First-principles data

Crystal  Symmetry  System  Functional  Result  measured
orthorhombic MnFeCo₂P₂  Pmc2₁  (0 1 0) face  r2SCAN meta-GGA  γ_surf 1.99 J m-2  -
AgBiCl4  P2/c  -  r2SCAN, harmonic  frequency of the lowest-lying optic mode at the Brillouin-zone centre (r²SCAN, imaginary taken as negative) 37 cm^-1; max. phonon frequency at q = 0 (r2SCAN, without NAC) 270 cm^-1; lowest phonon frequency at cell-doubling wave vectors from r2SCAN (negative values denote imaginary modes) 22 cm^-1; largest imaginary phonon frequency (r2SCAN, given as negative, 0 if none) 0 cm^-1; upper limit of the r2SCAN phonon spectrum 276 cm^-1; ⟨ω_ph⟩ (r2SCAN) 114 cm^-1  -
chalcopyrite AgAlSe₂  -  -  r2SCAN+rVV10  bulk modulus 62 GPa  -
trigonal Ga₂Al₄O₉  P-3c1  -  HSE06 hybrid DFT  calculated electronic band gap 6.69 eV  -
AgScSe2  R3m  -  r2SCAN meta-GGA  average volume per atom 23.8 Å³/atom  -
orthorhombic ordered MgTe₀.₇₅Se₀.₂₅  Pmm2  -  HSE06+D3  heat of formation -1.07 eV/atom  -
NbFeGe  P-62m  (120) surface  r2SCAN meta-GGA  work function φ 3.75 eV  -
orthorhombic Zr₂TiN₃  Immm  (0 1 0) face  DFT (PBEsol)  work function φ 2.54 eV  -
CuMn2F9  P-3m1  -  r2SCAN meta-GGA  modulus of rigidity 43 GPa; tensile modulus 114 GPa  -
LaIn3Al8Sb12  P1  -  HSEsol  magnetic moment 0.00 μ_B/atom  -
L12 Co₃Pt  -  -  r2SCAN meta-GGA  bulk modulus 207 GPa  -
hexagonal Zr₅Sn₃C  P6₃/mcm  -  r2SCAN+rVV10  magnetic moment 0.00 μ_B/atom  -
orthorhombic ScAl₇Ta₁₆O₄₈  Fmmm  -  HSE06 hybrid DFT  calculated electronic band gap 1.11 eV  -
Zn₂SiO₄-II  -  substitutional Co on the Si site  r2SCAN, against HSE06's band edges  donor transition level below the conduction band minimum 3.68 eV; acceptor energy level E_A measured from the top of the valence band 3.00 eV; depth of the deepest CTL from the closest band edge 1.74 eV  -
monoclinic Hf₂Ti₂N₃  C2/m  (3 1 -1) face  PET-MAD  non-dissociative H₂ adsorption energy for structures optimised and evaluated with a machine-learning interatomic potential -0.21 eV  -
tetragonal GeS₂  I-42d  -  G₀W₀@r2SCAN  calculated G₀W₀ gap 4.09 eV  GeS2 (phase not stated): band gap = 3.4 eV